Calculated properties

(0001)-oriented hexagonal Zr2InB2 surface [P-6m2] | DFT-r2SCAN | surface energy per unit area: 1.66 J/m²
cubic titanium dioxide (TiO2) [Pn-3m], (221) surface plane | DFT-r2SCAN | surface energy per unit area: 0.69 J/m² [lab value: TiO2 (rutile, P42/mnm): mean surface energy 2.2 J/m² (anhydrous surface)]
(001)-oriented tetragonal Sr2PbTeSe2 surface [I4/mmm] | r2SCAN+rVV10 | surface energy per unit area: 0.40 J/m²
(201)-oriented orthorhombic Cs2BaTiSe5 surface [P2_12_12_1] | r2SCAN+rVV10 (remark: may be polar) | surface energy per unit area: 0.36 J/m²
(11-20)-oriented hexagonal V3Se4 surface [P6_3/m] | DFT-r2SCAN | surface energy per unit area: 0.49 J/m²
(001)-oriented tetragonal Fe3CuAl6 surface [P4/mmm] | DFT-r2SCAN | surface energy per unit area: 1.45 J/m²
LiGaS2 [I-42d], (102) surface | DFT-r2SCAN | surface energy per unit area: 0.62 J/m²
V2P [Amm2], (001) surface | DFT-r2SCAN | surface energy per unit area: 2.21 J/m²
(100)-oriented orthorhombic TaPtCu surface [Pnma] | DFT-r2SCAN | surface energy per unit area: 2.22 J/m²
TiP2Se6 [Fdd2], (110) surface | DFT-r2SCAN | surface energy per unit area: 0.17 J/m²
NbBeB [P-6m2], (0001) surface | DFT-r2SCAN | surface energy per unit area: 3.85 J/m²
(111)-oriented tetragonal PtThO surface [P4/nmm] | DFT-r2SCAN | surface energy per unit area: 1.17 J/m²